First-principles data

We ran LAK on NiGaSe2 (P-4m2) (at 3 GPa) and found that its density of states within about 0.2 eV of the Fermi level is 0.658 states/eV per atom and its mean Fermi velocity is 2.918 10⁵ m/s. We ran TM on HfSnPtTe6 (P3m1) and found that its density of states within about 0.2 eV of the Fermi level is 0.311 states/eV per atom.